1. La₂P₄PtRh₃ in #21, neutral carbon in an interstitial position, 30-atom cell, from the pure elements: PET-OMat-S (machine-learned potential) ΔEf 2.25 eV
2. MgTl2MnF6 in Fm-3m, S substituting for F, 1 in 18: r2SCAN meta-GGA (remark: doubtful) ΔE_sub 4.51 eV
3. La₅OSi₃ in #69: HISS DOS within ~0.4 eV of EF 0.629 states/eV per atom
4. Y3Sc2InN6 in Cmmm, (010) surface, 7.1 Å film: DFT-LDA calculated lowest direct bandgap 1.093 eV
5. Ag₂AlY₄Zn in #166, (10-10) slab, 5.8 Å film: HSE06 hybrid DFT work function Φ 3.39 eV
6. F₃OOs in #63, 2D form, 1 layer: optPBE-vdW work function Φ 7.93 eV
7. Rh₅SiZn₄ in #123, (110) slab, 6.2 Å film: DFT (PBEsol) work function Φ 4.97 eV
8. Hf2Zr3TiFeSe2 in Cm: HSE06 hybrid DFT calculated Eg 0.00 eV
9. GePdTe in #198, neutral germanium antisite on the palladium site, 24-atom cell, from the pure elements: r2SCAN meta-GGA ΔEf 1.43 eV
10. Au₃Ge₄La₂Ni in #115: r2SCAN+SOC DOS within ~0.4 eV of EF 0.456 states/eV per atom
11. Ge₃Hf₅ in #193, indium substitutional on germanium, 1 in 12: r2SCAN-L DOS within ~0.4 eV of EF 0.501 states/eV per atom
12. Al₃AuCa₃Ge₂ in #157, lead substitutional on aluminum, 1 in 9: PET-MAD-S 1.6 (machine-learned potential) ΔE_sub 0.77 eV
13. Ca₂SiZn in #225: DFT (PBEsol) mean atomic volume 22.6 Å3/atom
14. Se₂Y₃ in #167, (10-11) slab, 8.5 Å film: HISS DOS within ~0.2 eV of EF 0.625 states/eV per atom
15. SrPbTi2O6 in C2/m, neutral Ti-on-Sr antisite, 40-atom cell, from the pure elements: TM (remark: doubtful: it includes the strain energy of another functional's geometry) ΔEf 1.84 eV
16. AlC₆Ga₇ in #6: DFT (PBEsol) (remark: doubtful: it relaxed to a cell whose proportions differ from the given one's by over 8%) hole effective mass (harmonic mean over directions) 0.416 m_0, median optical transition energy 4.630 eV, excess enthalpy over a mechanical mixture of R-3m Al₄C₃ and R-3m Ga₄C₃ 6.660 meV/atom